Calculated properties

In experiments on K (Im-3m), the longitudinal speed of sound is 2600 m/s (bcc, 293 K), the transverse speed of sound is 1230 m/s (at 12 MHz) and the Debye temperature is 100 K. When K (Im-3m) is calculated with MS2, the speed of sound for longitudinal waves is 2.46 km/s, the transverse sound velocity v_t is 1.22 km/s and the θ_D is 90.0 K.

Experimentally, Cu2Mg (Fd-3m) has a Debye temperature of 336 K (C15, from elastic constants). When cubic Cu2Mg (Fd-3m) is calculated with GGA-PBEsol, the speed of sound for longitudinal waves is 5.20 km/s, the transverse sound velocity v_t is 2.68 km/s and the θ_D is 370 K.

In the lab, Na (Im-3m) shows a longitudinal speed of sound of 3200 m/s (bcc), a transverse speed of sound of 1.7 km/s (293 K) and a Debye temperature of 160 K (average value). When Na (Im-3m) is calculated with vdW-DF-cx, the speed of sound for longitudinal waves is 3.26 km/s, the transverse sound velocity v_t is 1.64 km/s and the θ_D is 149 K.